{"formula": "Si0.5Ge0.5(100)-(2×1) with the dangling bond of each dimer atom saturated by one Cl", "case": "reaction Cl* + AsH3 → AsH2* + HCl, 1.22 nm² supercell", "xc": "r²SCAN+rVV10", "remark": "one random arrangement of the alloy", "length of the new As-Si bond in the product [angstrom]": 2.37}